HSE06 (relaxed in HSE06) + transition-state theory with r2SCAN prefactors run on V_O in a-InGaZnO4 (cooling rate 3 K/ps) (remark: a learned potential made the glass; not checked against measurements) finished: standard deviation across samples of the Arrhenius activation energy of defect diffusion, charge state +2, 100 to 400 °C = 0.28 eV
HISS + transition-state theory with r2SCAN prefactors run on H at an interstitial site in amorphous In-Ga-Zn oxide (In:Ga:Zn = 2:1:3 at. ratio) (remark: a learned potential made the glass; the activation energy is too high, to judge by measurements) finished: standard deviation across samples of the Arrhenius activation energy of defect diffusion, charge state +1, 100 to 400 °C = 0.15 eV